Calculated properties

* CdIn7Se8 [Cm], far pair: GAM (remark: doubtful: it includes the strain energy of another functional's geometry) binding energy E_b of the defect pair (negative for attraction) -0.068 eV
* Sr2PtZn [#11], (0 1 0) face, 8.8 Å film: HSE06 hybrid DFT work function 2.76 eV
* UAsTe [P4/nmm], neutral U vacancy, 24-atom cell: HSE06 hybrid DFT D(E) averaged from about 0.4 eV below to about 0.4 eV above E_F 0.233 states/eV per atom, DOS spin polarization near E_F 24.60 %, net spin magnetisation per cell 14.16 Bohr magnetons, maximum local spin moment 1.985 Bohr magnetons
* ZrPt2S6 [#12]: rVV10 E_form -0.83 eV per atom
* Rb2CdSnCl6 [#148], (10-10) face, 6.6 Å film: HSE06 hybrid DFT electron affinity (EA) 2.72 eV
* Ca2PtO4 [#55], (1 0 0) face, 11.4 Å film: HSE06 hybrid DFT E_vac − E_VBM 5.19 eV
* ordered Sn0.2Ge0.8Te [#8], bismuth substitutional on tellurium (site 5 of 5), 1 in 15: DFT-LDA calculated width of the largest electronic gap close to E_F 0.307 eV, calculated highest occupied to lowest unoccupied eigenvalue gap 0.000 eV
* Li3CuCl4 [#160], (11-20) face, 7.6 Å film: HISS electron affinity (EA) 1.88 eV
* BaZn3P3 [#223]: r2SCAN meta-GGA D(E) averaged from about 0.4 eV below to about 0.4 eV above E_F 0.173 states/eV per atom
* Ni5GeAs2 [#71], (0 0 1) face, 5.6 Å film: r2SCAN meta-GGA surface formation energy 1.25 J/m^2
* Ga7AlN5As3 [#156]: r2SCAN meta-GGA D(E) averaged from about 0.4 eV below to about 0.4 eV above E_F 0.073 states/eV per atom
* Sc6MnAs2 [#189]: MS1 D(E) averaged from about 0.4 eV below to about 0.4 eV above E_F 0.769 states/eV per atom